DFT results

| Formula | Symmetry | System | Theory | Result |
|---|---|---|---|---|
| WSi2C3 | P3m1 | neutral H interstitial, 24-atom cell, from the pure elements | DFT-r2SCAN | E<sub>form</sub> 0.17 eV |
| rutile RuO<sub>2</sub> | - | - | HISS | near-Fermi-level density of states (DOS, window half-width ≈ 0.4 eV) 0.093 states/eV per atom |